First-principles data

monoclinic Br3Cs2I2Tl3 [C2/m, No. 12] by MVS → m_e* 0.92 mₑ
GaAl4N2As3 [I-4m2], at 6 GPa by r2SCAN-L → mean atomic volume 16.0 Å3/atom
trigonal S10V4Zr [P-3m1, No. 164] by PBEsol+DMFT → maximum long-time d-shell magnetic moment in the paramagnetic phase 0.530 Bohr magnetons, max. instantaneous d moment 1.858 Bohr magnetons, quasiparticle mass enhancement 1/Z 1.477
Zn3S2Se [P63mc], at 2 GPa by Stillinger-Weber (force field) → mean atomic volume 20.4 Å3/atom